DFT results

AlSiTe in R-3m, sheet, 2 layers | r2SCAN+rVV10 | average nearest-neighbor distance 2.498 Å | thickness d from the bottommost to the topmost atom 19.97 Å | mean layer spacing 11.79 Å
NbPt₂ in Immm, Na_Nb center, on 1 of 9 sublattice sites | PBEsol (remark: doubtful) | substitution energy 3.28 eV
IrF4 in Fdd2, (100) surface, 11.7 Å film | HISS | magnetic moment per atom 0.36 Bohr magnetons per atom
CsCl-type nickel monoaluminide, Cr_Ni center, Cr doping level: 6.25% | OFR2 (remark: doubtful: the cell isn't fully relaxed) | near-Fermi-level density of states (DOS, window half-width ≈ 0.4 eV) 0.508 states/eV per atom | DOS spin polarization near E_F -10.33 % | total spin moment per cell 2.328 μ_B | maximum atom-resolved spin moment 2.272 μ_B
Mg2TiO4 in P4122, V substituting for Mg (6-fold site), 1 in 8 | N12 | total spin moment per cell 3 μ_B | maximum atom-resolved spin moment 1.984 μ_B
MgRh₄Al₃ in P4/mmm | HSEsol | near-Fermi-level density of states (DOS, window half-width ≈ 0.4 eV) 0.139 states/eV per atom
TiPdIn in P6₃/mmc | HSE06 | near-Fermi-level density of states (DOS, window half-width ≈ 0.4 eV) 0.511 states/eV per atom
Y₁₀In₃Sn₃ in P6̄2m, neutral Va_Y center (next to 3 In, 3 Sn and 2 Y), supercell size: 32 atoms | r²SCAN | near-Fermi-level density of states (DOS, window half-width ≈ 0.4 eV) 0.847 states/eV per atom
MoVPt₂Se₈ in P2 | r2SCAN+rVV10 (remark: doubtful) | lattice parameter a 5.984 Å | unit-cell parameter b 6.948 Å | c lattice constant 6.231 Å | volumetric mass density 7.491 g cm⁻³ | average nearest-neighbor distance 2.466 Å | β (conventional cell) 90.16 degrees
LaAg₃Al₂ in P6/mmm, Pb_Al center, on 1 of 12 sublattice sites | r2SCAN+SOC (remark: doubtful: it includes the strain energy of another functional's geometry) | substitution energy 0.91 eV
MoCo₂Al in Fm3̄m | EAM (force field) | minimum optical phonon frequency ω_min at the Γ point (imaginary modes negative) 172.8 cm^-1
BiTe₂ in C2/m, ultrathin sheet, 2 layers thick | HSE06+D3(BJ) | computed E_g (direct) 1.298 eV | directional harmonic mean hole mass ⟨1/m_h*⟩⁻¹ 0.189 mₑ
Ti₂Ge in P31m, Si_Ge center (site 1 of 2), on 1 of 9 sublattice sites | PBEsol | substitution energy -0.29 eV
In₆N₃PAs₂ in Cm, O_N center (site 2 of 3), on 1 of 9 sublattice sites | PBEsol (remark: doubtful) | substitution energy -2.44 eV
HfPd2Au in P4/mmm, (110) surface, 4.8 Å film | HSE12s (remark: doubtful: it includes the strain energy of another functional's geometry) | γ_surf 1.33 J/m^2
Au₃In₄ in I4̄3d, neutral In_Au center, in the gold-rich limit, using a cell of 28 atoms | PBEsol | E_f 1.05 eV
BaCu₂O₂ in I4₁/amd, Se_O center, on 1 of 12 sublattice sites | r²SCAN | lattice parameter a 5.760 Å | c lattice constant 10.32 Å | average nearest-neighbor distance at the 2-coordinate dopant site 2.248 Å | change in average atomic volume 3.889 %
Ta₂NbWRu₂ in Cmmm, (100) facet, 6.7 Å thick | r²SCAN | near-Fermi-level density of states (DOS, window half-width ≈ 0.2 eV) 0.791 states/eV per atom
IrRh4, (110) film, about 8 Å thick ({210} on the underlying cubic axes) | LDA | WF 5.00 eV
Cu3Au-type MnNi₃, Nb_Ni center, on 1 of 24 sublattice sites | PBEsol | near-Fermi-level density of states (DOS, window half-width ≈ 0.4 eV) 1.064 states/eV per atom | DOS spin polarization near E_F 12.27 % | maximum atom-resolved spin moment 3.087 μ_B
K2H2MnOF5 in P21/m | mBEEF (remark: not the ground state; doubtful) | computed largest E_g near the Fermi energy 1.222 eV
At₂Br, I_Br center in a sheet, on 1 of 12 sublattice sites | optB88-vdW (remark: doubtful) | ionization potential (IP) 6.13 eV
LaN2 in I4/mmm, C substituting for N, 2.5% C | HSE03 (remark: doubtful: the cells may differ in a second way, such as a distortion that only some of them made, so their differences needn't come from the stated change) | near-Fermi-level density of states (DOS, window half-width ≈ 0.4 eV) 0.412 states/eV per atom
La₂Ag₂O₅ in C2/m, (100) facet, 6.1 Å thick | AM05 | γ_surf 0.62 J/m^2
Au₄In₂SnSb in I4/mmm, Pb_Sn center, on 1 of 4 sublattice sites | HSE06 | substitution energy 0.16 eV
AuAg₂Sn in I4̄m2, (100) facet, 8.6 Å thick | PBEsol | WF 4.51 eV
Ta₄NbCN₄ in P3m1 | TPSS | near-Fermi-level density of states (DOS, window half-width ≈ 0.4 eV) 0.320 states/eV per atom
Fe₆CoGe in P4/mmm, neutral Fe_Ge center, 32-atom supercell, referenced to the pure elements | MACE-MPA-0 (machine-learned potential) | E_f 0.15 eV
MgCuInTe₃ in Cm, (010) facet, 4.4 Å thick | r²SCAN | computed band-gap energy 1.60 eV
Ag₂SnSSe₂ in Cmc2₁, (010) facet, 10.9 Å thick | HSE06 | average nearest-neighbor distance 2.498 Å | distance between the top and bottom atomic planes of the slab 9.034 Å | shortest interatomic distance 2.308 Å
La₃Si₂C₂ in I4/mmm, (100) facet, 9.5 Å thick | PET-OMat-S (machine-learned potential) | γ_surf 0.96 J/m^2
Zr₂TaFe, film with its surfaces parallel to the (110) planes, around 9 angstroms thick, outermost iron swapped out for manganese | HSE06 | computed band-gap energy 0.00 eV